According to DFT (r2SCAN), a neutral tin-site vacancy (site 1 of 3) in La2Pt3AgSn4 (P-4m2) (relative to the pure elements, supercell of 30 atoms) has a formation energy of 2.07 eV. At the rVV10 level, a neutral carbon-site vacancy in HgC4N2H4Br2 (C2/m) (relative to the pure elements, supercell of 26 atoms) (remark: doubtful: the cell's symmetry or starting geometry may have kept it from a lower structure) shows a formation energy of 2.94 eV. At the PET-OMAD-S (machine-learned potential) level, a neutral silicon-site vacancy (next to 2 Ge, 1 Si and 1 Sn) in Sn3Ge4Si5 (P1) (relative to the pure elements, supercell of 24 atoms) shows a formation energy of 1.66 eV. At the hybrid DFT (HSE06) level, a neutral silver-site vacancy in Ba2Mg3Ag (R-3m) (relative to the pure elements, supercell of 24 atoms) (remark: doubtful: it includes the strain energy of another functional's geometry) shows a formation energy of 0.88 eV.